formula  symmetry  system  method  remark  result
added iridium atom in amorphous SiOₓ at x = 1.5  -  q = 0 e, averaged over the simulation cells  r2SCAN+rVV10 on r2SCAN geometries  not checked against measurements; the glass is a bond-switching model; may be too low, as a lower state was found  migration barrier over 10 Å from the lowest-energy site 3.50 eV
a shorted capacitor of polar (Pca21) Hf0.5Zr0.5O2 (001) between N-ended TiN(111) electrodes  -  10 cation planes thick, ordered alloy, rock-salt TiN strained to fit the film, abrupt single-domain model, polarization counted from cubic fluorite  LDA on r2SCAN+rVV10 geometries  not checked against measurements; an electrode reconstructed  Ez in the film (+z along the out-of-plane polarization) 6.8 MV/cm
Mo3Si  Pm-3n  Sn_{Mo}, rich limits from the elemental reference phases or the onset of spontaneous vacancy formation, neglecting secondary compound phases  r2SCAN  not checked against measurements  solution energy of Sn under Mo-rich conditions, relative to bulk Sn 3.31 eV; solution energy of Sn under Si-rich conditions, relative to bulk Sn 2.87 eV
gallium zinc oxide (amorphous, 1 Ga per 5 Zn)  -  Zn atom (bonded to 5 O; 3.64 Å from the defect) at interstitial H (charge -1; as a hydroxyl; nearest metals Zn at 2.5 Å, Zn at 2.5 Å, Zn at 3.3 Å, Zn at 3.4 Å and Zn at 3.6 Å)  LAK on r2SCAN geometries  such values missed their lab check; a learned potential made the glass; it may ionize in a larger cell; metals trap two of the electrons, and in HSE06 such forms are almost never as stable as charge +1  ⁶⁷Zn quadrupole coupling constant (C_Q) -30.0 MHz
the aqueous oxidation of the Si-H bond of Si-H at a corner of a ten-atom cage cut from silicon and capped with H, as on a (111) face (a cluster model of silicon) by H2SO5  -  3 further explicit waters, etchant at 1 mol/L, its parts already together, one-step oxidation  r2SCAN-D4/SMD//B3LYP-D4  this method missed its lab check  Gibbs energy change ΔG for forming the prereaction complex from the separated reactants at 25 °C 28.6 kJ mol⁻¹; transition-state Gibbs free energy relative to separated reactants, Si-O and H-O formation, Si-H and O-O cleavage and H transfer at 25 °C 67.7 kJ mol⁻¹; product-complex free energy at 25 °C, referenced to the free reactants -385.8 kJ mol⁻¹
added oxygen atom in amorphous NbN  -  one simulation cell, highest-energy saddle on the lowest-barrier system-spanning path, near neighbours Nb 1.97, 2.06, 2.10, 2.35 Å, without ZPE  RPBE on rescaled r2SCAN geometries  not checked against measurements; a most stable site has a host atom moved to another place, and a lower one may have been missed; for H in metallic glasses such barriers are mostly above the measured ones; a learned potential made the glass  activation energy for diffusion 2.58 eV
zincblende GaP  F-43m  (Mg_{Ga} + Mg_{Ga}) complex, charge -1, spin 1/2, about C2v symmetry, nucleus: P with 4 Ga at 2.35 to 2.37 Å, 3.76 Å from the atom with the most spin, mean of 4 alike  PBEsol on HSE06 geometries  probably depends on the cell's size  atomic spin population (Voronoi partitioning) 0.020 electrons
one Cu adatom at the A step of Hf(0001), the step with a square microfacet  -  -  transition-state theory on r2SCAN+rVV10 with PBEsol's prefactor  this method missed its lab check on barriers; the slab's magnetism may be an artefact  per-path rate constant for adatom hopping on the terrace at 25 °C 1e+10 s⁻¹; per-path rate constant for adatom hopping on the terrace at 100 °C 3e+10 s⁻¹
Zr(CH3O)(MeCp)2(CH2) adsorbed on Al-terminated D023-ZrAl3(110)  -  -  r2SCAN+rVV10//rev-vdW-DF2  the same calculation in rev-vdW-DF2 missed its lab check  formation energy referenced to solid Zr and gas-phase CH4, H2O and H2 10.83 eV
SiH4* → SiH3* + H* on Rh(111) precovered with 1.3 hfac nm⁻²  -  1.57 nm² cell, hfac: hexafluoroacetylacetonate  optB88-vdW//rev-vdW-DF2  not checked against measurements; an adsorbed state may be short-lived; only a state on top of the layer, and a chemisorbed one may have been missed; it may split as it lands  ΔE of reaction with adsorbates at infinite separation -2.44 eV
NiSi2  Fm-3m  Na_{Si}  RPBE on r2SCAN geometries  not checked against measurements  dissolution energy of Na with elemental bulk Na and Si as reference states 1.27 eV
gas-phase dissociation MoCl3(OEt) → MoCl3 + OEt  -  -  CCSD(T)//ωB97X-D3(BJ)  not checked against measurements; a structure keeps a stray imaginary mode  bond cleavage energy at 0 K 3.39 eV
amorphous SiO2 with 1.4 free OH per nm²  -  etch step (*O)3SiF + HF(g) → (*O)2SiF2 + *OH (HF breaking the Si-O back bond, with a neighbouring group of the surface as the proton's relay), at the Si that starts bonded to F at 1.58, O at 1.63, O at 1.63 and O at 1.65 Å, whose 1.63 Å bond breaks, 1.45 nm² cell  transition-state theory on r2SCAN+rVV10  this method missed its lab check on barriers; one patch of a glass that a learned potential made; one site of one small amorphous model; other bonds change too; the surface is metastable, as it has a lower form  log10 k (k in s⁻¹, reaction from the adsorbed state, 25 °C) -14.2; log10 k (k in s⁻¹, reaction from the adsorbed state, 250 °C) -2.4
NiCl2(g) + SiH4(g) → Ni(s) + SiCl2(g) + 2 H2(g)  -  -  ωB97M(2) with measured sublimation enthalpies  the same calculation in ωB97M-V missed its lab check  ΔH_rxn(298 K) -1.07 eV
thermal atomic layer deposition of molybdenum on Mo(321) from alternating pulses of MoO2(acac)2 and CH3OH  -  doses: 10 Pa for 2 s then 100 Pa for 10 s, with 5 s purges, acac: acetylacetonate  a mean-field microkinetic model on RPBE//rev-vdW-DF2 (worse than guessing on published processes)  this model missed its lab check; every site acts as a step edge in the model; the precursor already loosens a ligand as it lands; the model has no sink for the precursor's carbon, so any that stays limits growth; saturation is unsure, as dense layers rebuild the surface; no growth of Mo, with solid C favoured; that may be false, as this functional puts deposition too far uphill  net growth per cycle (GPC) of Mo at 200 °C 0.00 atoms/nm²
adsorbate-free GaN(10-10)  -  band of the antisymmetric N-C stretch of CH3 bonded to N (mixed with the rock of CH3 bonded to N; the lower in wavenumber of 2 such; 3 modes per cell) at the reacting site after the step Hf(NMe2)4 → Hf(NMe2)3* + NMe2*, 1.0 nm² per periodic cell  PBEsol  the product may have lower forms  intensity-weighted band center in the harmonic approximation 1028 1/cm